{"compound": "LiH2PO2", "space_group": "C2/m", "method": "r2SCAN+rVV10", "H 1s orbital occupancy per atom": 1.1, "occupied H 1s band centre relative to the VBM [eV]": -3.66, "P 3p orbital occupancy per atom": 1.9, "occupied P 3p band centre relative to the VBM [eV]": -4.63, "O 2p orbital occupancy per atom": 5.1, "occupied O 2p band centre relative to the VBM [eV]": -2.06}
{"compound": "YNbPd2Sn2", "space_group": "Pmn2_1, orthorhombic", "method": "r2SCAN", "effective electron mass in the c direction [m_0]": 0.52, "me*[100] [m_0]": 0.78, "electron mass parallel to the b-axis [m_0]": 1.6}
{"compound": "MnTi3S6", "space_group": "P-31c, trigonal", "method": "r2SCAN", "dNN(Ti–S) [angstrom]": 2.43, "dNN(Mn–S) [angstrom]": 2.51}
{"compound": "Cs2PtSb2", "space_group": "Cmcm", "method": "r2SCAN+rVV10", "calculated volume deformation potential of the minimum direct band gap [eV]": 2.11, "K [GPa]": 17.8}